According to r2SCAN+rVV10, AlN(10-10) slab, initially bare, with Cl surface coverage of 13.0 atoms per square nanometre (surface unit cell of 0.93 nm²) (remark: a rebuilt layer, which a real surface needn't reach; from a provisional projection) has a bond-averaged Cl-Al ICOHP for added Cl atoms with Al coordination number 1 of -7.13 eV and a mean chlorine–aluminum bond order (ICOBI) for added chlorine bound to 1 Al of 0.86.